[RPBE at r2SCAN's lattice] zinc-blende GaAs in F-43m, Be on Ga's site, charge -1, Td symmetry: mean bond length d_Be–As from the defect Be to its 4 nearest As atoms (64-atom host supercell, 1×1×1 k-mesh) = 2.268 Å